First-principles data

β-Si<sub>3</sub>N<sub>4</sub>(0001) bearing 6.0 NH<sub>2</sub> groups and 6.0 NH groups per nm², reaction N-H* + TaCl5 → N-TaCl4* + HCl (first ligand exchange), surface supercell of 1.50 nm² by r2SCAN+rVV10 (remark: other bonds change too) => length of the new Ta-N bond in the product 1.79 Å